DFT results

With r²SCAN+rVV10, we obtain for a single Sb adatom on monolayer MoS2 (unreacted with the surface) (remark: this method missed its lab check) a binding energy relative to the free atom (positive = bound) of 0.28 eV.

With r²SCAN+rVV10, we obtain for a single Mo adatom on β-Si3N4(0001) with 6.0 Si-H and 6.0 NH per nm² (including any reaction with the surface) (remark: this method missed its lab check; it reacts with the surface, and a lower structure may well be missing) a binding energy relative to the free atom (positive = bound) of 0.89 eV.